{"compound": "clean TiN(100)", "system": "reaction MoCl5 → MoCl4* + Cl* at a full inhibitor layer of thiophene (bound by thiophene → C4H3S* + ½ H2; 3.9 per nm²), less one molecule per cell,, 1.78 nm² of surface per supercell", "method": "optB88-vdW//r²SCAN+rVV10", "remark": "not checked against measurements", "activation barrier (from the adsorbed state) [eV]": 0.38}
{"compound": "a-Al2O3 (7.2 OH/nm²)", "system": "reaction O-H* + AlMe2(OiPr) → O-AlMe(OiPr)* + CH4 (AlMe2(OiPr) = isopropoxodimethylaluminium), 1.11 nm² of surface per supercell", "method": "rev-vdW-DF2//r²SCAN+rVV10", "remark": "r2SCAN+rVV10 missed its lab check on barriers; includes a surface proton's move; one patch of a glass that a learned potential made; the slab has a lower form", "activation barrier (from the adsorbed state) [eV]": 0.71}
{"compound": "a-TiO2 (4.1 OH/nm²)", "system": "reaction butanal → C4H7O* + H* (as an enolate), 1.46 nm² of surface per supercell", "method": "HSE06-D3(BJ)//r²SCAN+rVV10", "remark": "r2SCAN+rVV10 missed its lab check on barriers; one patch of a glass that a learned potential made", "activation barrier (from the adsorbed state) [eV]": 1.18, "transition-state energy (relative to the separated reactants) [eV]": -0.05}
{"compound": "surface-fluorinated monoclinic HfO2(-111) (F coverage: 18.3 atoms/nm²)", "system": "ligand transfer F* + NbCl5 → Cl* + NbFCl4, which hands Cl to a top Hf atom (originally bonded to 5 F and 3 O), periodic surface cell, 1.31 nm² in area", "method": "RPBE//r²SCAN+rVV10", "remark": "r2SCAN+rVV10 missed its lab check on barriers; a higher saddle may lie on the way; the starting site has a lower form; the surface is metastable, as it has a lower form; this method's largest rise lies between other states", "activation barrier (from the adsorbed state) [eV]": 0.90, "transition-state energy (relative to the separated reactants) [eV]": 1.88, "reverse barrier (from the adsorbed products) [eV]": 1.64}
{"compound": "Si(001) surface with a 2×1 surface unit cell and H termination", "system": "reaction GeCl4(g) + H* → GeCl3* + HCl(g) (exchange with a surface group; the two bonds swap partners) at a surface Si atom, slab model with a 2.36 nm² lateral cell", "method": "rev-vdW-DF2//r²SCAN+rVV10", "remark": "not checked against measurements", "activation barrier (from the adsorbed state) [eV]": 1.46, "transition-state energy (relative to the separated reactants) [eV]": 1.14, "reverse barrier (from the adsorbed products) [eV]": 1.66, "overall barrier (largest rise from any state to a later one, desorption included) [eV]": 1.46}
{"compound": "adsorbate-free Cu(100)", "system": "etch step SF6(g) → 2 F (each on 2 Cu) + SF4 (on 1 Cu), where the SF4 is held only through its F, with no bond from its S to the surface (SF6 breaking its S-F bond), periodic surface cell, 1.01 nm² in area", "method": "RPBE//r²SCAN+rVV10", "remark": "not checked against measurements; a structure isn't fully relaxed", "activation barrier (from the adsorbed state) [eV]": 0.38, "transition-state energy (relative to the separated reactants) [eV]": 0.57, "reverse barrier [eV]": 2.27, "overall barrier (largest rise from any state to a later one) [eV]": 0.57}
{"compound": "clean MgO(100)", "system": "ligand transfer O* + NbF5 → O-NbF4* + F*, which hands F to a top Mg atom (originally bonded to 5 O), periodic surface cell, 1.41 nm² in area", "method": "r²SCAN+rVV10", "remark": "not checked against measurements; a higher saddle may lie on the way; a lower path may exist; the saddle may be that of another motion", "activation barrier (from the adsorbed state) [eV]": 2.78, "transition-state energy (relative to the separated reactants) [eV]": -0.43, "reverse barrier [eV]": 0.09}
{"compound": "a-SiO2 (4.1 OH/nm²)", "system": "reaction O-H* + Ta(NMe2)5 → O-Ta(NMe2)4* + HNMe2 (Ta(NMe2)5 = pentakis(dimethylamido)tantalum), 1.45 nm² of surface per supercell", "method": "ωB97M-V//r²SCAN+rVV10", "remark": "r2SCAN+rVV10 missed its lab check on barriers; a lower path may exist; one patch of a glass that a learned potential made; the slab has a lower form", "activation barrier (from the adsorbed state) [eV]": 0.05, "transition-state energy (relative to the separated reactants) [eV]": -1.15}
{"compound": "clean Si(001)-(2×1) surface", "system": "reaction AsH3(g) → AsH2* + H* (dissociative adsorption; AsH2 goes to the Si atom and H to the P atom) at the two atoms of one dimer (bare Si and bare P), slab model with a 2.36 nm² lateral cell", "method": "RPBE//r²SCAN+rVV10", "remark": "r2SCAN+rVV10 missed its lab check on barriers; the adsorbed state is at another site", "activation barrier (from the adsorbed state) [eV]": 0.86}
{"compound": "Si0.5Ge0.5(100)-(2×1), with one H on each dimer atom", "system": "reaction Si-H* + ZnEt2 → Si-ZnEt* + C2H6 (ligand exchange on a hydrogen-ended surface), 1.22 nm² cell", "method": "rev-vdW-DF2//r²SCAN+rVV10", "remark": "not checked against measurements; one random arrangement of the alloy", "activation barrier (from the adsorbed state) [eV]": 1.30, "transition-state energy (relative to the separated reactants) [eV]": 0.84, "reverse barrier (from the adsorbed products) [eV]": 2.12, "overall barrier (largest rise from any state to a later one, desorption included) [eV]": 1.30}
{"compound": "fluorinated wurtzite ZnO(10-10), with 11.9 F per nm²", "system": "ligand transfer F* + GaCl3 → Cl* + GaFCl2, which hands Cl to a top Zn atom (originally bonded to 4 F and 1 O), 1.34 nm² cell", "method": "r²SCAN+rVV10", "remark": "this method missed its lab check on barriers; a higher saddle may lie on the way; a lower path may exist; a surface atom is also pulled from its site; the barrier may be largely the molecule's release from another site; the surface is metastable, as it has a lower form", "activation barrier (from the adsorbed state) [eV]": 0.85, "transition-state energy (relative to the separated reactants) [eV]": -0.55, "reverse barrier (from the adsorbed products) [eV]": 0.97}
{"compound": "β-Si3N4(0001) terminated with 6.0 NH2 and 6.0 NH groups per nm²", "system": "reaction N-GaMe2* + NH3 → N-GaMe(NH2)* + CH4 (co-reactant's ligand exchange; following N-H* + GaMe3 → N-GaMe2* + CH4; the grafted Ga is bonded to one N and one NH2 of the surface), slab model with a 1.50 nm² lateral cell", "method": "ωB97M-V//r²SCAN+rVV10 with a CCSD(T) cluster correction", "remark": "r2SCAN+rVV10 missed its lab check on barriers", "activation barrier (from the adsorbed state) [eV]": 1.77, "transition-state energy (relative to the separated reactants) [eV]": 1.34, "reverse barrier (from an intermediate) [eV]": 2.13}
{"compound": "Cu2O(100) with 5.6 bridging OH per nm² (a model of copper's native oxide)", "system": "reaction OH* + BuPO3H2 → O2P(OH)Bu* + H2O (BuPO3H2 = butylphosphonic acid), 1.43 nm² cell", "method": "HSE06-D3(BJ)//r²SCAN+rVV10", "remark": "r2SCAN+rVV10 missed its lab check on barriers", "activation barrier (from the adsorbed state) [eV]": 0.57, "transition-state energy (relative to the separated reactants) [eV]": -1.12}
{"compound": "bare cobalt(0001)", "system": "reaction Ru(EtCp)2 → Ru(EtCp)* + EtCp* (Ru(EtCp)2 = bis(ethylcyclopentadienyl)ruthenium), 0.84 nm² of surface per supercell", "method": "rev-vdW-DF2//r²SCAN+rVV10", "remark": "r2SCAN+rVV10 missed its lab check on barriers; a higher saddle may lie on the way; a lower, reacted state exists; crowded by its periodic images", "activation barrier (from the adsorbed state) [eV]": 0.64}
{"compound": "bare bixbyite In2O3(111)", "system": "reaction SiMe3(NMe2) → SiMe3* + NMe2* (dissociative adsorption), slab model with a 1.78 nm² lateral cell", "method": "RPBE//r²SCAN+rVV10", "remark": "r2SCAN+rVV10 missed its lab check on barriers", "activation barrier (from the adsorbed state) [eV]": 0.92, "transition-state energy (relative to the separated reactants) [eV]": 1.27, "reverse barrier [eV]": 1.47, "overall barrier (largest rise from any state to a later one) [eV]": 1.27}
{"compound": "adsorbate-free Ru(0001)", "system": "reaction Br* + H* → HBr (ligand's removal by adsorbed hydrogen; following HBr → Br* + H*), slab model with a 1.01 nm² lateral cell", "method": "r²SCAN+rVV10", "remark": "not checked against measurements", "activation barrier [eV]": 2.43, "reverse barrier (from an intermediate) [eV]": 0.17, "overall barrier (largest rise from any state to a later one, desorption included) [eV]": 3.00}
{"compound": "Nb(110) with a terrace Br coverage of 0.8 nm⁻²", "system": "etch step *Nb + *Br → NbBr(g) (the Nb is an adatom, and takes Br from the terrace), periodic surface cell, 1.23 nm² in area", "method": "RPBE//r²SCAN+rVV10", "remark": "not checked against measurements; its electronic state is in doubt; the saddle may be that of another motion", "activation barrier [eV]": 0.36, "reverse barrier (from the adsorbed products) [eV]": 0.18}
{"compound": "amorphous Si36N22C28H54 (SiCN:H, [H] = 39 at.%)", "system": "reaction Si-CH3 + NH3 → Si-NH2 + CH4 of one molecule with one Si-CH3 bond, on average for 3 bonds taken as representative", "method": "r²SCAN on r²SCAN+rVV10 geometries", "remark": "barely checked against measurements; the glass is a bond-switching model; probably about 0.2 eV too low, to judge by coupled cluster on molecules; at some sites it includes the molecule's move from another atom, where it may react more easily", "activation barrier (from the molecule's lowest state beside the bond) [eV]": 1.34}
{"compound": "bare Mo(110)", "system": "reaction C2H3O* + H2 → C2H4O + H* at a full inhibitor layer of acetic acid (bound by AcOH → C2H3O* + O* + ½ H2; 3.9 per nm²), 1.54 nm² cell", "method": "r²SCAN+rVV10", "remark": "this method missed its lab check on layers' densities and losses", "activation barrier (from the adsorbed state) [eV]": 0.30, "transition-state energy (relative to the separated reactants) [eV]": 0.22, "reaction energy (from the separated reactants to the adsorbed products) [eV]": -0.51, "reaction energy (from the separated reactants to the separated products) [eV]": 1.03, "reaction energy (from the separated reactants to the separated products, with the surface annealed) [eV]": 0.88, "desorption energy of the gaseous product [eV]": 1.54}
{"compound": "otherwise H-passivated Ge(001) 2×1 strained +1.5% in plane", "system": "reaction Cl* + H* → HCl(g) (recombinative desorption) with one atom from each of two neighbouring top atoms that aren't dimerised (GeH-Cl and GeH-H), slab model with a 2.64 nm² lateral cell", "method": "rev-vdW-DF2//r²SCAN+rVV10", "remark": "r2SCAN+rVV10 missed its lab check on barriers; a lower path may exist", "activation barrier [eV]": 1.70, "reverse barrier (from the adsorbed products) [eV]": 1.32}
{"compound": "otherwise H-covered 4H-SiC(0001)", "system": "reaction CH3Cl(g) → CH3* + Cl* (dissociative adsorption) at two neighbouring top atoms (bare Si and bare Si), slab model with a 0.98 nm² lateral cell", "method": "HSE06-D3(BJ)//r²SCAN+rVV10", "remark": "r2SCAN+rVV10 missed its lab check on barriers; a spin crossing wasn't calculated", "activation barrier (from the adsorbed state) [eV]": 0.38, "reverse barrier [eV]": 5.01, "overall barrier (largest rise from any state to a later one) [eV]": 0.38}
{"compound": "clean GaP(110) surface", "system": "reaction N (adatom) + P (top layer) → N (top layer) + P (adatom) (an adatom's exchange into the top layer), slab model with a 1.25 nm² lateral cell", "method": "RPBE//r²SCAN+rVV10", "remark": "not checked against measurements", "activation barrier (from an intermediate) [eV]": 1.25, "reverse barrier (from an intermediate) [eV]": 1.15}
{"compound": "bare tungsten(110)", "system": "reaction MoCl5 → MoCl5* (between the inhibitors) at a full inhibitor layer of ethanol (bound by EtOH → C2H5O* + ½ H2; 6.7 per nm²), less one molecule per cell,, 1.48 nm² of surface per supercell", "method": "rev-vdW-DF2//r²SCAN+rVV10", "remark": "not checked against measurements; the adsorbed precursor is ionized, so this holds only at about one per cell; the inhibitors move aside, over an unknown barrier; the reference layer relaxed to a lower form; the top may be a constrained point on the way into the layer", "activation barrier (from the adsorbed state) [eV]": 0.84}
{"compound": "a-SiBCN (8 at.% H, Si28B24N54C8H10 supercell)", "system": "reaction B-N + HF → B-F + H-N of one molecule with one B-N bond, reaction at the bond whose TS lies lowest of those examined", "method": "r²SCAN+rVV10", "remark": "barely checked against measurements; the glass is a bond-switching model; this glass's gap and easiest reactions may be those of defects; probably about 0.2 eV too low, to judge by coupled cluster on molecules; the molecule may have easier ways to react; the attacked bond doesn't fully break", "activation barrier (from the molecule's lowest state beside the bond) [eV]": 0.14}
{"compound": "clean GaAs(001)-β2(2×4)", "system": "reaction H2O(g) → OH* + H* (dissociative adsorption) at the two atoms of one dimer (bare As and bare As), one of the top dimers, in-plane cell area 2.55 nm²", "method": "ωB97M-V//r²SCAN+rVV10", "remark": "r2SCAN+rVV10 missed its lab check on barriers", "activation barrier (from the adsorbed state) [eV]": 3.36, "transition-state energy (relative to the separated reactants) [eV]": 2.49, "reverse barrier [eV]": 1.43}
{"compound": "adsorbate-free Ir(111)", "system": "reaction Ni(CO)4 → Ni(CO)3* + CO* (dissociative adsorption), slab model with a 1.02 nm² lateral cell", "method": "r²SCAN+rVV10", "remark": "this method missed its lab check on barriers", "activation barrier (from the adsorbed state) [eV]": 0.02, "transition-state energy (relative to the separated reactants) [eV]": -4.00, "reverse barrier [eV]": 0.48}
{"compound": "amorphous InGaZnO4", "system": "reaction In-O + H2O → In-OH + H-O of one molecule with one In-O bond, at the bond with the lowest transition state found", "method": "r²SCAN on r²SCAN+rVV10 geometries", "remark": "barely checked against measurements; a learned potential made the glass; probably about 0.2 eV too low, to judge by coupled cluster on molecules; the search is unsure in glasses with a metal; the molecule may have easier ways to react; the attacked bond doesn't fully break; includes the molecule's move from another atom, where it may react more easily", "activation barrier (from the molecule's lowest state beside the bond) [eV]": 0.11}